First-principles data

rev-vdW-DF2 gives solid Mo(iPr-amd)(C5Me5)(C3H9NSi) (C3H9NSi has SMILES C[Si](C)(C)[N-2]) (molecular crystal, space group P21/c, 8 formula units per primitive cell) (remark: this method missed its lab check on differences between like compounds; this functional's sublimation energies depend on the pseudopotentials) a vibrationless sublimation energy Δ_subE at 0 K of 138.7 kJ mol⁻¹, a sublimation enthalpy at 298 K from the static energy with a −2RT correction of 133.7 kJ mol⁻¹, a cohesive energy of the crystal relative to unrelaxed molecules of 142.5 kJ mol⁻¹ and a ΔE_intra (crystal conformation → relaxed gas-phase conformation) of -3.8 kJ mol⁻¹. HSE06 on r²SCAN geometries predicts that a Ga atom (bonded to 4 O; 3.44 Å from the defect) at an O vacancy holding one H (charge +1; as H on metal; the missing O was bonded to 2 In and 2 Ga; nearest metals Ga at 1.8 Å, Ga at 2.1 Å, In at 2.5 Å, In at 2.6 Å and In at 3.6 Å) in amorphous multicomponent oxide with In, Ga and Zn cations in a mole ratio of 3:2:1 (remark: such values missed their lab check; a learned potential made the glass) has a ⁷¹Ga quadrupolar coupling constant C_Q of 18.1 MHz. HISS gives H_i near the interface between amorphous SiO2 and β-Ga2O3(010) (distance to interface 2 = 0.6 Å, in a-SiO2, CN(O) = 1 at q = +1, CN(Ga) = 1 at q = -1) (remark: one site in one model; one charge is only metastable; the same calculation in HSE06 missed its lab check) a (+1/0) charge transition level above the VBM of β-Ga2O3 of 7.18 eV. r²SCAN ΔSCF on r²SCAN+rVV10 geometries gives a C atom (in C7H11HfN; bonded to 3 H and N; one of 2 alike) of the adsorbed product of the step O-H* + O-Hf(C5H5)(NMe2)2* → (O)2Hf(C5H5)(NMe2)* + HNMe2 (earlier: HfCp(NMe2)3 binds at O-H and loses NMe2 as HNMe2) on HfO2 (amorphous, 6.7 surface OH per nm²) (adsorbate coverage of 0.84 per nm²) (remark: not checked against measurements; one small patch, and a learned potential made the glass; the product may have lower forms) a C 1s binding energy shift vs. C bound to 3 H and N in HfCp(NMe2)3 vapor of -0.98 eV, an initial-state C 1s CLS (ref.: C bonded to 3 H and N in gas-phase HfCp(NMe2)3) of -0.03 eV and a final-state contribution to the C 1s core-level shift relative to C bonded to 3 H and N in gas-phase HfCp(NMe2)3 of -0.95 eV. r²SCAN on HSE06 geometries gives F on O's site next to Ga on Zr's site in monoclinic ZrO2 (P21/c) (charge +1, spin 1/2, on the O site with 3 Zr at a mean 2.09 Å, about C1 symmetry) (remark: a lower, rearranged state exists) a total net spin on fluorine atoms of 0.00 electrons, a total net spin on gallium atoms of -0.01 electrons, a total net spin on oxygen atoms of 1.04 electrons and a total net spin on zirconium atoms of -0.03 electrons. HSE06-D3(BJ)//r²SCAN+rVV10 predicts that the etch step ClF3(g) → ClF2 (on 1 S and 1 Zn) + F (on 1 Zn) (ClF3 breaking its Cl-F bond) on zinc-blende-structure ZnS(110), clean (cell area 1.22 nm²) (remark: not checked against measurements) has a reactant adsorption energy before reaction (negative means binding) of -0.91 eV and a reaction energy ΔEr from the isolated reactants to the product of -1.29 eV. r2SCAN predicts that the recoil ejection of Br from the surface of initially clean Ge(100)-p(2×2) (asymmetric dimers) with 1.6 HBr/nm² added (outermost Br atom with 1 Br-Ge bond to the surface, recoil along the outward surface normal, 1.28 nm² cell, 0 K) has a pre-recoil Br–Ge bond distance between the kicked species and the surface of 2.34 Å and a net Bader charge of the kicked bromine atom prior to recoil of -0.46 e. HSE06 gives C at an interstitial site (C(i)) in cubic scandia (lowest-energy structure on the migration pathway) (remark: a rival form or path lies close; not checked against measurements) a ΔV_rel (q = -2, EF = EV) of 11.8 Å³ and a V_rel (q = -2, EF = CBM) of 9.2 Å³. LAK on r²SCAN geometries gives a Ga atom (bonded to 4 O at 1.84 to 1.91 Å) in amorphous InGaO_x (In/Ga = 2/1) (defect-free, melt-quenched sample 8) (remark: such values missed their lab check; a learned potential made the glass) a ⁷¹Ga quadrupolar coupling constant C_Q of 11.6 MHz. ωB97M-V/SMD//B3LYP-D4 gives the aqueous cleavage of the Si-N bond of SiCl(OH)2-NHSiH3 (a cluster model of nitride with leftover Cl) by OH⁻ with N(CH3)4⁺ (3 further explicit waters, etchant at 1 mol/L, its parts already together, associative path) (remark: this method missed its lab check) an electronic energy change on forming the reactant complex from the isolated reactants of -101.3 kJ mol⁻¹, an electronic energy of TS1 (Si–O bond formation and H transfer) relative to the separated reactants of -47.3 kJ mol⁻¹, a relative electronic energy of the first intermediate (adduct, separated reactants = 0) of -118.6 kJ mol⁻¹, a second-step (H transfer) transition-state electronic energy relative to the reactants at infinite separation of -42.3 kJ mol⁻¹, an electronic energy of the adduct intermediate IM2 with respect to the separated reactants of -70.4 kJ mol⁻¹ and an electronic energy of the third transition state (Si–N bond breaking) with respect to the separated reactants of -64.3 kJ mol⁻¹. DD-r²SCAN gives a complex of substitutional F on the O site and H at an interstitial site (F(O)–H(i)) in wurtzite zinc(II) oxide (No. 186) (N↑ − N↓ equivalent to 1 μB at q = +1 and 0 μB at q = 0) (remark: one charge is never the lowest (negative U); the pair isn't bound at some charges; such values missed their lab check) a relaxation energy in charge state +1, from the equilibrium geometry of charge state 0 of 1.33 eV and a relaxation energy in charge state 0, from the equilibrium geometry of charge state +1 of 1.41 eV. RPBE//rev-vdW-DF2 gives the elementary step SiI2OC(CH3)(CHC(CH3)(O))(ads) → SiIOC(CH3)(CHC(CH3)(O))(ads) + I(ads) on NiSi(010) with Ni/Si termination, indexed with axes b < a < c (remark: the barrier may be too low, as DFT didn't follow the whole path; may include a sideways shift of the top layer, which this method favours) an activation barrier relative to the adsorbed reactant of 0.62 eV. r2SCAN predicts that interstitial H near the interface of Al2O3 on cation-terminated In0.5Ga0.5As(001) (7.3 Å into the In0.5Ga0.5As from interface 1, the upper cation-terminated (001) face of In0.5Ga0.5As against Al2O3, bonded to 1 As at charge +1, bonded to 1 Ga at charge -1) (remark: one site in one model; one charge is only metastable; the same calculation in HSE06 missed its lab check) has a Fermi level position above the In0.5Ga0.5As VBM where the stable charge state changes between +1 and 0 of 0.79 eV, a Fermi level position above the In0.5Ga0.5As VBM where the stable charge state changes between +1 and -1 of 0.53 eV and a Fermi level position above the In0.5Ga0.5As VBM where the stable charge state changes between 0 and -1 of 0.27 eV. r²SCAN+rVV10 gives the reaction B(CH3)3(g) → B(CH3)2* + CH3* (dissociative adsorption) at neighbouring atoms of two dimers in one row (bare Si and bare Si) on otherwise H-covered Si(001)-2×1 (2.36 nm² cell) (remark: this method missed its lab check on barriers) an activation barrier from the adsorbed state of 0.18 eV, a TS energy vs. separated reactants of -0.32 eV, an activation energy of the reverse reaction of 1.97 eV and an energetic span δE, max(Ej − Ei) with state j after state i of 0.18 eV. r²SCAN-D4/SMD//B3LYP-D4 with 12 explicit outer waters predicts that the aqueous-phase process [Sc(SO4)(H2O)5]⁺ + H2O → [Sc(SO4)(OH)(H2O)5] + H⁺ (ligand, in any protonation state: sulfate) (remark: the same calculation in ωB97M-V/SMD missed its lab check; the method's mean absolute error on like measurements is 2.6 log units) has a −log₁₀ Ka (T = 25 °C) of 5.4. r2SCAN gives interstitial-type O defect near the interface of a monoclinic ZrO2(001) layer on non-crystalline SiO2 (3.6 Å into the monoclinic ZrO2 from interface 1, bonded to 1 O + 3 Zr at charge +2, bonded to 3 Zr at charge -2) (remark: one site in one model; a metastable level in HSE06; the defect moves or rebonds away from this site; its depth differs with its charge; the same calculation in HSE06 missed its lab check) a height of the +1/0 charge-state transition level above the valence band maximum of monoclinic ZrO2 of 0.46 eV and a height of the 0/-1 charge-state transition level above the valence band maximum of monoclinic ZrO2 of 1.79 eV. binary-encounter-Bethe (BEB) theory on G0W0 levels//ωB97X-D3(BJ) gives gaseous FeI (name: iron monoiodide) (remark: not checked against measurements; a ground state's spin is unsure) a maximum total electron ionization cross section σ_max of 9.87 Å² and an electron energy at the ionization cross section maximum of 55 eV. rev-vdW-DF2 on r²SCAN+rVV10 geometries predicts that the reaction Al-O + H2 → Al-H + H-O of one molecule with one Al-O bond in non-crystalline Al2SiO5 (for one 1.87 Å Al–O linkage taken as typical, its attacked Al having 5 bonds to O and its outgoing O bridging 4 Al at 84°, 123° and 138° to the linkage) (remark: the same calculation in r2SCAN+rVV10 missed its lab check on reaction energies; a learned potential made the glass; other bonds change too; the search is unsure in glasses with a metal) has an energy of reaction from the separated gas molecule and glass, negative when energetically favored of 2.23 eV. HSE06 on r²SCAN geometries gives a Ga atom (bonded to 4 O; 3.79 Å from the defect) at an O vacancy holding two H (charge +2; as one H on metal and a hydroxyl; the missing O was bonded to 2 Ga and 1 Zn; nearest metals Ga at 1.9 Å, Ga at 2.2 Å, Zn at 2.6 Å, Ga at 3.0 Å and Ga at 3.6 Å) in amorphous In-Ga-Zn oxide (In:Ga:Zn = 1:4:1) (remark: such values missed their lab check; a learned potential made the glass) a ⁷¹Ga quadrupolar coupling constant C_Q of -20.2 MHz. harmonic transition-state theory on RPBE//rev-vdW-DF2 gives SiH4* dissociation to SiH3* + H* over Si-precovered, Si-terminated Mo3Si(110) (8.9 adatoms/nm²) (A = 1.35 nm²) (remark: the reactant is unbound in this method, so this means little) a log10 kf(200 °C) in s⁻¹ of 6.4, a log10 kf(300 °C) in s⁻¹ of 7.2 and a log10 kf(400 °C) in s⁻¹ of 7.7. r2SCAN gives cobalt at the coincidence-lattice interface of iridium (111) with the nitrogen-terminated (0001) face of WC-type TaN (most stable site, solute coverage 1 atom per 1.02 nm², 16:13 coincidence cell, 13.9° rotation, TaN strained 2.7% and 2.7%) (remark: an idealized interface, with no sites tried inside the TaN) a shortest Co–N interatomic distance involving the solute of 2.21 Å, a shortest Co–Ir interatomic distance involving the solute of 2.53 Å, a Q_Bader(Co solute) of 0.73 e, an on-site moment of the Co solute by Hirshfeld population analysis of 2.03 Bohr magnetons and a Co solute Voronoi volume of 13.8 Å³. r²SCAN ΔSCF on r²SCAN+rVV10 geometries gives a C atom (in C5H8O2; bonded to 2 C and O) of reacted acetylacetone (enol) (turned into C6H11O2 (with CH3 from the slab, on Si)) on amorphous SiO2 terminated with 2.1 OSiMe3 and 2.1 OH per nm² (adsorbate coverage of 0.69 per nm²) (remark: its lab check passed, but had no case like this; one small patch, and a learned potential made the glass; the surface is metastable, as it has a lower form; other products may be lower) a binding energy Eb of the carbon 1s level with respect to the vacuum level of the surface without adsorbates (calibrated to one measured line) of 291.05 eV. DD-RSH-CAM gives Rh on Zr's site in HfZrO4 (Cmmm) (remark: less sure for a partly filled d or f shell) an E(+/0) - E_VBM of 1.34 eV, an E_CBM - E(+/0) of 5.18 eV, an E(0/−) - E_VBM of 2.19 eV, an E_CBM - E(0/−) of 4.33 eV, an E(−/2−) - E_VBM of 4.45 eV and an E_CBM - E(−/2−) of 2.08 eV. r²SCAN+rVV10 predicts that the etch step CF4(g) → CF3 (on 1 Ag) + F (on 3 Ag) (CF4 breaking its C-F bond) on clean Ag(111) slab (cell area 1.15 nm²) (remark: not checked against measurements) has an intrinsic activation energy (relative to the adsorbed reactant) of 1.97 eV, an ETS relative to the separated reactants of 1.76 eV, an activation energy of the reverse reaction of 1.31 eV and a highest overall barrier between any state and a later state on the energy profile of 1.97 eV. RPBE//r²SCAN+rVV10 gives the reaction GeH4(g) + H* → GeH3* + H2(g) (exchange with a surface group; the molecule's H atom bonds to the surface group's H atom, and the rest of the molecule stays on the surface) at a surface N adatom on H-covered AlN(0001)-(2×2) surface with N adatoms (surface supercell of 1.00 nm²) (remark: not checked against measurements; the product isn't quite the equation's) a reaction energy from separated reactants to adsorbed products, before desorption of 2.49 eV. HSE06 on r²SCAN geometries gives an O atom (bonded to 1 In, 1 Ga and 1 Zn; to 1 In, 1 Ga and 2 Zn without the defect; 3.38 Å from the defect) at interstitial H (charge +1; as a hydroxyl; nearest metals Zn at 2.4 Å, Zn at 2.4 Å, Zn at 2.7 Å, In at 2.8 Å and Ga at 2.9 Å) in amorphous InGaZnO4 of low density (5.24 g/cm³) (remark: such values missed their lab check; a learned potential made the glass; includes a lasting rearrangement of the glass; the sign means little, as η is near 1) a C_Q (e²qQ/h) of ¹⁷O of 4.88 MHz. r2SCAN gives carbon on the boron site at the undissociated screw dislocation in boron nitride (No. 216) (b = 1/2⟨110⟩, ξ ∥ ⟨110⟩, lowest-energy core among those found, 10.2 Å of line per defect) (remark: this method missed its lab check in Si) a defect–dislocation binding energy at midgap EF, q = -1 at the core and q = +1 in the bulk, positive for attraction of 1.45 eV, an Eb to the dislocation (q = +1, Eb > 0 attractive) of 0.90 eV, an Eb to the dislocation (q = 0, Eb > 0 attractive) of 3.22 eV and an Eb to the dislocation (q = -1, Eb > 0 attractive) of 5.51 eV. r²SCAN-D4//ωB97X-D3(BJ) predicts that the bimolecular gas-phase addition step HBr + RuOF4 → Ru(OH)BrF4 (remark: not checked against measurements; spin-contaminated; a far lower saddle may exist) has an activation enthalpy at 298 K relative to the separated reactants on the singlet surface of 82.8 kJ mol⁻¹. TASK predicts that N_O defect near the interface between amorphous HfO2 and the amorphous InGaZn4O7 beneath it (at a depth of 4.0 Å in amorphous InGaZn4O7 from interface 2, with 1 Ga and 2 Zn nearest neighbors) (remark: one site in one model; includes a wider rearrangement of the stack; not converged with the cell's size; an unsure charge correction; the same calculation in HSE06 missed its lab check) has an effective U for charge state +4 of -1.13 eV. r2SCAN predicts that an O vacancy near the interface of amorphous Hf0.5Zr0.5O2 on amorphous SiO2 (0.3 Å into the amorphous Hf0.5Zr0.5O2 from interface 1, total charge +2, reaction: H in the O vacancy + H on a nearby anion → the vacancy + H2) (remark: one path at one site in one model; may include a change elsewhere in the stack; more than one step, with one saddle converged; not checked against measurements) has a ΔE‡ (forward) of 2.03 eV and a reverse reaction barrier of 1.70 eV. harmonic transition-state theory on RPBE//rev-vdW-DF2 predicts that CH3CH2CH2CH2(ads) → CH3CH2CH2CH(ads) + H(ads) on TiSi(210) (Si termination, b < c < a setting) (remark: the barrier may be too low, as DFT didn't follow the whole path) has a log10 kf(200 °C) in s⁻¹ of 5.1, a log10 kf(300 °C) in s⁻¹ of 6.4, a log10 kf(400 °C) in s⁻¹ of 7.4 and a log10 kb (s⁻¹ per site, unit coverages) at 300 °C of 5.7. harmonic transition-state theory on optB88-vdW//rev-vdW-DF2 gives the elementary step *HCOOH → *CHOH + *O on Ru(0001) in the presence of 1.9 adsorbed MeCp per nm² (A = 1.59 nm²) (remark: the same calculation in rev-vdW-DF2 missed its lab check on clean surfaces' barriers; any barrier to entering the layer is left out) a log10 of the unblocked reaction probability per gas-surface encounter at 300 °C (no blocking by the layer) of -3.5.